Computed values

According to DFT-PBEsol, a neutral Si vacancy defect (site 4 of 5) in ordered Ge0.5Si2.5N4 [Pm] (28-atom cell) (remark: doubtful: the cell isn't fully relaxed) has a total spin moment ms of the cell of 3.75 μ_B and a maximum local spin moment of 0.625 μ_B.
At the PBE+D3(BJ) level, a Pb-on-Ga substitution (site 3 of 4) in ordered GaSe0.75S0.25 [P3m1] (1 in 16) (remark: doubtful: the moment doesn't fit the electron count, so bands are partly filled on this k-mesh) shows a total spin moment ms of the cell of 0.667 μ_B and a maximum local spin moment of 0.091 μ_B.
According to mBJ, neutral interstitial Ga in ordered Ga0.5Al0.5N [P3m1] (36-atom cell) has a total spin moment ms of the cell of 0.927 μ_B and a maximum local spin moment of 0.173 μ_B.
According to DFT-PBE, a neutral Ga vacancy defect (site 1 of 2) in AlGa2In3P6 [P3m1] (36-atom cell) (remark: doubtful: the moment doesn't fit the electron count, so bands are partly filled on this k-mesh) has a total spin moment ms of the cell of 1.225 μ_B and a maximum local spin moment of 0.189 μ_B.
According to DFT-PBEsol, a Fe-on-Ga substitution in AlGaIn2N4 [P2_1] (1 in 4) has a total spin moment ms of the cell of 5 μ_B and a maximum local spin moment of 3.368 μ_B.
According to DFT (LDA), S substituting for Br (1-fold site) in TiBr4 [C2/c] (6.25% S) has a total spin moment ms of the cell of 0.999 μ_B and a maximum local spin moment of 0.296 μ_B.
At the HSEsol level, a Cd-on-Pb substitution in cubic antiperovskite PbCa3O (1 in 8) (remark: doubtful) shows a total spin moment ms of the cell of 0.000 μ_B.
At the DFT (LDA) level, a neutral Al vacancy defect (site 2 of 2) in rhombohedral Al4C3 (28-atom cell) (remark: doubtful) shows a total spin moment ms of the cell of 0.118 μ_B and a maximum local spin moment of 0.036 μ_B.
At the DFT-PBEsol level, a neutral N vacancy in InAlN2 [I-42d] (32-atom cell) (remark: doubtful) shows a total spin moment ms of the cell of 0.079 μ_B and a maximum local spin moment of 0.009 μ_B.
According to DFT (LDA), a neutral Al vacancy defect in AlPSe4 [C2] (36-atom cell) has a total spin moment ms of the cell of 0.973 μ_B and a maximum local spin moment of 0.319 μ_B.
At the DFT-PBEsol level, a neutral P vacancy defect (site 2 of 2) in Al5P2As2Sb [Imm2] (30-atom cell) (remark: doubtful) shows a total spin moment ms of the cell of 0.246 μ_B and a maximum local spin moment of 0.019 μ_B.
At the DFT-PBEsol level, a Bi-on-Se substitution (next to 3 Ge) in a sheet of GeSb2Se4 (1 in 16) (remark: doubtful: the moment doesn't fit the electron count, so bands are partly filled on this k-mesh) shows a total spin moment ms of the cell of 0.554 μ_B and a maximum local spin moment of 0.036 μ_B.
According to DFT (LDA), an As-on-S substitution (next to 3 Hf) in ordered Hf0.5Zr0.5S2 [P-3m1] (under +1.5% of biaxial strain in the (0001) plane, 1 in 16) (remark: doubtful) has a total spin moment ms of the cell of 0.002 μ_B and a maximum local spin moment of 0.000 μ_B.
According to PBE+D3(BJ), Sb substituting for Mo in WMoSe4 [P-1] (1 in 4) (remark: doubtful) has a total spin moment ms of the cell of 1 μ_B.
At the DFT-r2SCAN level, a Cd-on-Ga substitution in GaSb (25% Cd) (remark: doubtful) shows a total spin moment ms of the cell of 0.432 μ_B and a maximum local spin moment of 0.047 μ_B.
According to DFT-r2SCAN, neutral Ga on the Se site in a sheet of GaSe (32-atom cell) has a total spin moment ms of the cell of 1 μ_B and a maximum local spin moment of 0.124 μ_B.
At the DFT-PBE level, Mg substituting for Na in NaLiNb2O6 [R3] (1 in 4) (remark: doubtful) shows a total spin moment ms of the cell of 0.331 μ_B and a maximum local spin moment of 0.075 μ_B.
According to DFT-PBE, neutral Li on the Sn site in SnLiCl3 [R3c] (30-atom cell) (remark: doubtful) has a total spin moment ms of the cell of 1 μ_B and a maximum local spin moment of 0.303 μ_B.
According to DFT-PBEsol, a N-on-O substitution (site 3 of 3) in Ta2O5 [Pmmn] (10% N) (remark: doubtful: the moment doesn't fit the electron count, so bands are partly filled on this k-mesh) has a total spin moment ms of the cell of 0.714 μ_B and a maximum local spin moment of 0.361 μ_B.
At the DFT (LDA) level, a neutral In vacancy defect (site 3 of 4) in GaAl3In4Se12 [R3] (40-atom cell) (remark: doubtful: the moment doesn't fit the electron count, so bands are partly filled on this k-mesh) shows a total spin moment ms of the cell of 1.106 μ_B and a maximum local spin moment of 0.152 μ_B.
According to DFT-PBE, a neutral Ti vacancy defect in half-Heusler CoTiSb (24-atom cell) has a total spin moment ms of the cell of 2 μ_B and a maximum local spin moment of 0.534 μ_B.
At the DFT-PBE level, neutral interstitial N in phenacite-type Ge3N4 (28-atom cell) shows a total spin moment ms of the cell of 1 μ_B and a maximum local spin moment of 0.311 μ_B.
At the vdW-DF-cx level, an In-on-Ti substitution in ordered Hf0.5Ti0.5S2 [P3m1] (1 in 4) (remark: doubtful) shows a total spin moment ms of the cell of 0.146 μ_B and a maximum local spin moment of 0.016 μ_B.
According to DFT-r2SCAN, a neutral N vacancy in GaScN2 [P-4m2] (32-atom cell) (remark: doubtful) has a total spin moment ms of the cell of 1 μ_B.